Computed values

formula  symmetry  system  method  remark  result
B20 MnSi  P213  neutral Mn on the Si site, 32-atom cell  PBEsol  doubtful  N(E) within ~0.4 eV of E_F 0.783 states/eV per atom; spin polarisation in the vicinity of the Fermi level -20.87 %; M_tot per cell 12.21 μB; maximum atom-resolved spin moment 1.138 μB
Pb2PF  R-3m  -  PBEsol  -  N(E) within ~0.4 eV of E_F 0.077 states/eV per atom
RuCoAl12  Amm2  neutral Al vacancy (next to 9 Al and 2 Ru), 28-atom cell  PBE  -  N(E) within ~0.4 eV of E_F 0.321 states/eV per atom
Zr3Mn2Ga6  Pmmn  Ge replacing Ga (9-fold site), 8.33% Ge  r²SCAN  -  N(E) within ~0.4 eV of E_F 0.455 states/eV per atom; spin polarisation in the vicinity of the Fermi level -10.00 %; M_tot per cell 9.032 μB; maximum atom-resolved spin moment 2.783 μB